DFT results

| crystal | symmetry | theory | remark | formation energy [eV/atom] | observed |
|---|---|---|---|---|---|
| monoclinic ZrTiSe4 | #10 | optPBE-vdW | doubtful: it includes the strain energy of another functional's geometry | -1.3 | - |
| hexagonal Zr4GaSiC2 | #187 | r2SCAN-L | - | -0.8 | - |
| rhombohedral SrMg2P2O8 | #160 | r2SCAN | - | -2.8 | - |
| cubic LaB6 | #221 | LDA | - | -0.6 | formation enthalpy = -400.4 kJ/mol (298 K, solution calorimetry in Pt) |
| rhombohedral Pd2S3 | #166 | LAK | doubtful: it includes the strain energy of another functional's geometry | -0.1 | - |
| SnSi5 | Fmm2 | r2SCAN | - | 0.2 | - |
| orthorhombic SrBF5 | #31 | SevenNet-0 (machine-learned potential) | - | -3.3 | - |
| hexagonal Na3Sr3Sb2Bi | #189 | PET-OMat-S (machine-learned potential) | - | -0.8 | - |
| hexagonal Mg3S2Te | #186 | PBEsol | - | -1.2 | - |
| Ti3Ru2Ga3 | P-62m | MACE-MPA-0 (machine-learned potential) | - | -0.5 | - |
| triclinic C4H5BrIN3 | #2 | rev-vdW-DF2 | - | -0.1 | - |
| Co5AlSi4 | P4/mmm | r2SCAN | - | -0.4 | - |